Simulation summary

Task: estimate the PBE result for monoclinic ordered TiSi0.5Ge0.5 (space group C2/m, monoclinic) (+2.4% biaxial strain in the (001) plane) (remark: doubtful).
Answer: energy relative to the unstrained cell 8.313 meV/atom

Task: estimate the PBEsol result for rhombohedral As2MgSn (space group R3m, rhombohedral) (-1.5% uniaxial strain along [0001]).
Answer: energy relative to the unstrained cell 1.064 meV/atom and uniaxial stress, positive in tension -0.819 GPa

Q: What does SevenNet-0+D3(BJ) (machine-learned potential) give for rhombohedral MoSeTe (space group R3m, rhombohedral) (+3% shear strain between [1-100] and [0001])?
A: The energy relative to the unstrained cell is 0.704 meV/atom and the shear stress is 0.359 GPa.

Task: estimate the PET-OMat-S+D3(BJ) (machine-learned potential) result for cubic dirubidium hexafluoromanganate (space group Fm-3m, cubic) (-1.6% biaxial strain in the (111) plane).
Answer: energy relative to the unstrained cell 0.951 meV/atom and mean in-plane stress, positive in tension -0.551 GPa

Q: What does MACE-MPA-0 (machine-learned potential) give for orthorhombic HfO8SiSn2 (space group Cmmm, orthorhombic) (+1.5% biaxial strain in the (001) plane)?
A: The energy relative to the unstrained cell is 4.960 meV/atom and the mean in-plane stress, positive in tension is 4.511 GPa.

Q: What does vdW-DF-cx give for wurtzite zinc monoselenide (+3% biaxial strain in the (0001) plane, other dimensions held)?
A: The energy relative to the unstrained cell is 17.62 meV/atom and the mean in-plane stress, positive in tension is 3.829 GPa.

Task: estimate the SevenNet-0 (machine-learned potential) result for monoclinic AsMoP (space group Cm, monoclinic) (+2.4% uniaxial strain along [100]).
Answer: energy relative to the unstrained cell 3.190 meV/atom and uniaxial stress, positive in tension 2.597 GPa

Q: What does SevenNet-0 (machine-learned potential) give for tetragonal Al2LaO6Y (space group I-42m, tetragonal) (+1.5% biaxial strain in the (001) plane)?
A: The energy relative to the unstrained cell is 4.253 meV/atom and the mean in-plane stress, positive in tension is 4.127 GPa.

Task: estimate the PET-OMat-S (machine-learned potential) result for CrVO4-type iron(III) phosphate (-1% biaxial strain in the (001) plane).
Answer: energy relative to the unstrained cell 1.865 meV/atom and mean in-plane stress, positive in tension -2.684 GPa

Q: What does PET-MAD-S 1.6+D3(BJ) (machine-learned potential) give for trigonal ordered Sn0.25Si0.25Ge0.5 (space group P3m1, trigonal) (-2.4% uniaxial strain along [11-20])?
A: The energy relative to the unstrained cell is 4.066 meV/atom and the uniaxial stress, positive in tension is -2.219 GPa.

Task: estimate the MEAM (force field) result for tetragonal CoMn3Ni8 (space group P4/mmm, tetragonal) (+1.12% shear strain between [001] and [100]).
Answer: energy relative to the unstrained cell 0.407 meV/atom and shear stress 1.032 GPa

Task: estimate the rev-vdW-DF2 result for rhombohedral PbSb2Te4 (space group R-3m, rhombohedral) (+1.5% biaxial strain in the (0001) plane).
Answer: energy relative to the unstrained cell 2.867 meV/atom and mean in-plane stress, positive in tension 0.908 GPa